First-principles data

crystal  space group  method  result
Mg2Zn3Si4As9  C2  PBEsol, quasi-harmonic to first order  mean linear thermal expansion at 300 K by PBEsol 5.8 10⁻⁶/K; mean linear thermal expansion from 300 to 1000 K by PBEsol 6.7 10⁻⁶/K; mean Grüneisen parameter at 300 K by PBEsol 0.66; thermal pressure coefficient at 300 K by PBEsol 1.12 MPa/K
Li2LaMg  Cmcm  r²SCAN  energy of formation 0.03 eV per atom